{"compound": "a-HfO₂ slab with 6.7 surface OH per nm²", "system": "reaction [C4H4N]* + HfCp(NMe2)3 → NMe2* + [C4H4N]Hf(C5H5)(NMe2)2 (HfCp(NMe2)3 = (cyclopentadienyl)tris(dimethylamido)hafnium) at a full inhibitor layer of pyrrole (bound by pyrrole + OH* → C4H4N* + H2O; 3.3 per nm²), less one molecule per cell,, A = 1.19 nm², P = 10 Pa", "method": "transition-state theory on ωB97M-V//r2SCAN+rVV10", "remark": "not checked against measurements; from a constrained structure, not a true saddle; one patch of a glass that a learned potential made; with estimated vibrations", "lg(r_net / s⁻¹) per site, competing pathways excluded, T = 150 °C": -2.5, "lg(r_net / s⁻¹) per site, competing pathways excluded, T = 250 °C": -1.8, "lg(r_net / s⁻¹) per site, competing pathways excluded, T = 350 °C": -2.2}
{"compound": "amorphous WO₃ with 4.1 × 10¹⁴ OH/cm² (model of W native oxide)", "system": "reaction MoCl5 → MoCl4* + Cl* at a full inhibitor layer of (dimethylamino)trimethylsilane (bound by SiMe3(NMe2) + H* → SiC3H9* + C2H7N; 2.7 per nm²), less one molecule per cell,, A = 1.46 nm², P = 10 Pa", "method": "transition-state theory on HSE06-D3(BJ)//r2SCAN+rVV10", "remark": "not checked against measurements; from a constrained structure, not a true saddle; one patch of a glass that a learned potential made; the product can fall back, so it assumes a further step that takes 1 s; with estimated vibrations", "lg(r_net / s⁻¹) per site, competing pathways excluded, T = 250 °C": -4.1, "lg(r_net / s⁻¹) per site, competing pathways excluded, T = 400 °C": -6.2, "lg(r_net / s⁻¹) per site, competing pathways excluded, T = 550 °C": -7.5}
{"compound": "amorphous Si3N4 with 4.3 NH2 and 4.3 NH per nm²", "system": "reaction [C5H7O2]* + Mo(cht)(CO)3 → [C5H7O2]Mo(cht)(CO)2* + CO (Mo(cht)(CO)3 = tricarbonyl(cycloheptatriene)molybdenum) at a full inhibitor layer of acetylacetone (enol) (bound by Hacac + NH2* → C5H7O2* + NH3; 3.4 per nm²), less one molecule per cell,, 1.16 nm² cell, gas at 10 Pa", "method": "transition-state theory on optB88-vdW//r2SCAN+rVV10", "remark": "not checked against measurements; an unconfirmed saddle; its edge-sharing tetrahedra may be unusually reactive; one patch of a glass that a learned potential made; the slab has a lower form; with estimated vibrations", "lg(r_net / s⁻¹) per site, competing pathways excluded, T = 150 °C": -7.8, "lg(r_net / s⁻¹) per site, competing pathways excluded, T = 250 °C": -6.5, "lg(r_net / s⁻¹) per site, competing pathways excluded, T = 350 °C": -5.5}
{"compound": "bare Cu(111)", "system": "reaction Hf(NEtMe)4 → C12H31HfN4* + H* (by C-H scission; Hf(NEtMe)4 = tetrakis(ethylmethylamido)hafnium) at a full inhibitor layer of acetic acid (bound by AcOH → C2H3O2* + ½ H2; 6.7 per nm²), less one molecule per cell,, 1.48 nm² cell, gas at 10 Pa", "method": "transition-state theory on r2SCAN+rVV10", "remark": "not checked against measurements; a product has no bond to the surface, and might desorb; an unconfirmed saddle; assumes that the H is carried off; the inhibitors move aside, over an unknown barrier; with estimated vibrations", "lg(r_net / s⁻¹) per site, competing pathways excluded, T = 150 °C": -10.4, "lg(r_net / s⁻¹) per site, competing pathways excluded, T = 250 °C": -9.3, "lg(r_net / s⁻¹) per site, competing pathways excluded, T = 350 °C": -8.4}
{"compound": "amorphous Al2O3 with 7.2 OH per nm²", "system": "reaction [C6H6N]* + HfCl4 → Cl* + [C6H6N]HfCl3 at a full inhibitor layer of aniline (bound by aniline + OH* → C6H6N* + H2O; 4.5 per nm²), 1.11 nm² cell, gas at 10 Pa", "method": "transition-state theory on optB88-vdW//r2SCAN+rVV10", "remark": "not checked against measurements; from a constrained structure, not a true saddle; one patch of a glass that a learned potential made; the constraint may raise the top; the slab has a lower form; the true top may be higher; with estimated vibrations", "lg(r_net / s⁻¹) per site, competing pathways excluded, T = 150 °C": -23.2, "lg(r_net / s⁻¹) per site, competing pathways excluded, T = 250 °C": -18.8, "lg(r_net / s⁻¹) per site, competing pathways excluded, T = 350 °C": -15.7}
{"compound": "clean (0001) surface of ruthenium", "system": "reaction Ru(EtCp)(dmpd) → C14H19Ru* + H* (by C-H scission; Ru(EtCp)(dmpd) = (2,4-dimethylpentadienyl)(ethylcyclopentadienyl)ruthenium) at a full inhibitor layer of bis(dimethylamino)dimethylsilane (bound by SiMe2(NMe2)2 → SiC6H17N2* + ½ H2; 1.9 per nm²), A = 1.57 nm², P = 10 Pa", "method": "transition-state theory on r2SCAN+rVV10", "remark": "not checked against measurements; an unconfirmed saddle; assumes that the H is carried off; the inhibitors move aside, over an unknown barrier; with estimated vibrations", "lg(r_net / s⁻¹) per site, competing pathways excluded, T = 150 °C": -2.7, "lg(r_net / s⁻¹) per site, competing pathways excluded, T = 250 °C": -2.4, "lg(r_net / s⁻¹) per site, competing pathways excluded, T = 350 °C": -2.2}
{"compound": "clean (110) surface of tungsten", "system": "reaction SiMe3(NHSiMe3) → hmds* + H* (by N-H scission; SiMe3(NHSiMe3) = hexamethyldisilazane), A = 1.13 nm², P = 10 Pa", "method": "transition-state theory on optB88-vdW//r2SCAN+rVV10", "remark": "r2SCAN+rVV10 missed its lab check on sticking probabilities; assumes that the H is carried off; with estimated vibrations", "lg(r_net / s⁻¹) per site, competing pathways excluded, T = 150 °C": -1.3, "lg(r_net / s⁻¹) per site, competing pathways excluded, T = 250 °C": -1.6, "lg(r_net / s⁻¹) per site, competing pathways excluded, T = 350 °C": -1.8, "lg(r_net / s⁻¹) per site, competing pathways excluded, T = 450 °C": -2.0}
{"compound": "a-Ta₂O₅ slab with 4.7 surface OH per nm²", "system": "reaction [C2H5O]* + Hf(NMe2)4 → NMe2* + [C2H5O]Hf(NMe2)3 (Hf(NMe2)4 = tetrakis(dimethylamido)hafnium) at a full inhibitor layer of ethanol (bound by EtOH + OH* → C2H5O* + H2O; 4.7 per nm²), less one molecule per cell,, A = 1.27 nm², P = 10 Pa", "method": "transition-state theory on r2SCAN+rVV10", "remark": "not checked against measurements; in the adsorbed product the ligand only bridges to the surface; no saddle was found; one patch of a glass that a learned potential made; the products lie above the transition state; the slab has a lower form; with estimated vibrations", "lg(r_net / s⁻¹) per site, competing pathways excluded, T = 150 °C": 4.0, "lg(r_net / s⁻¹) per site, competing pathways excluded, T = 250 °C": 4.0, "lg(r_net / s⁻¹) per site, competing pathways excluded, T = 350 °C": 3.9}
{"compound": "clean (110) surface of molybdenum", "system": "reaction Hf(NMe2)4 → C8H23HfN4* + H* (by C-H scission; Hf(NMe2)4 = tetrakis(dimethylamido)hafnium) at a full inhibitor layer of (dimethylamino)trimethylsilane (bound by SiMe3(NMe2) → SiC5H14N* + ½ H2; 2.0 per nm²), less one molecule per cell,, A = 1.54 nm², P = 10 Pa", "method": "transition-state theory on r2SCAN+rVV10", "remark": "not checked against measurements; assumes that the H is carried off; with estimated vibrations", "lg(r_net / s⁻¹) per site, competing pathways excluded, T = 150 °C": 4.1, "lg(r_net / s⁻¹) per site, competing pathways excluded, T = 250 °C": 4.1, "lg(r_net / s⁻¹) per site, competing pathways excluded, T = 350 °C": 4.0}
{"compound": "hydroxylated monoclinic ZrO₂(1̄11) facet bearing 4.5 bridging OH groups per square nanometer", "system": "reaction O-H* + RuCpEt(CO)2 → O-Ru(C5H5)(CO)2* + C2H6 (RuCpEt(CO)2 = dicarbonyl(cyclopentadienyl)(ethyl)ruthenium), A = 1.33 nm², P = 10 Pa", "method": "transition-state theory on rev-vdW-DF2//r2SCAN+rVV10", "remark": "this method missed its lab check on sticking probabilities; the saddle may be that of another motion; with estimated vibrations", "lg(r_net / s⁻¹) per site, competing pathways excluded, T = 150 °C": -12.8, "lg(r_net / s⁻¹) per site, competing pathways excluded, T = 250 °C": -10.5, "lg(r_net / s⁻¹) per site, competing pathways excluded, T = 350 °C": -8.9, "lg(r_net / s⁻¹) per site, competing pathways excluded, T = 450 °C": -7.8}
{"compound": "a-SiO₂ slab with 4.1 surface OH per nm²", "system": "reaction O-H* + Hf(NO3)4 → O-Hf(NO3)3* + HNO3, A = 1.45 nm², P = 10 Pa", "method": "transition-state theory on rev-vdW-DF2//r2SCAN+rVV10", "remark": "this method missed its lab check on sticking probabilities; one patch of a glass that a learned potential made; the slab has a lower form", "lg(r_net / s⁻¹) per site, competing pathways excluded, T = 150 °C": -0.6, "lg(r_net / s⁻¹) per site, competing pathways excluded, T = 250 °C": -0.9, "lg(r_net / s⁻¹) per site, competing pathways excluded, T = 350 °C": -1.2, "lg(r_net / s⁻¹) per site, competing pathways excluded, T = 450 °C": -1.3}
{"compound": "clean TiN(100) surface", "system": "reaction [C5H7O2]* + WCl5 → Cl* + [C5H7O2]WCl4* at a full inhibitor layer of acetylacetone (enol) (bound by Hacac → C5H7O2* + ½ H2; 3.4 per nm²), A = 1.78 nm², P = 10 Pa", "method": "transition-state theory on optB88-vdW//r2SCAN+rVV10", "remark": "not checked against measurements; each molecule is taken to wait as the bound ion; other bonds change too; the adsorbed precursor is ionized, so this holds only at about one per cell; the product can fall back, so it assumes a further step that takes 1 s; with estimated vibrations", "lg(r_net / s⁻¹) per site, competing pathways excluded, T = 250 °C": -11.0, "lg(r_net / s⁻¹) per site, competing pathways excluded, T = 400 °C": -7.9, "lg(r_net / s⁻¹) per site, competing pathways excluded, T = 550 °C": -8.4}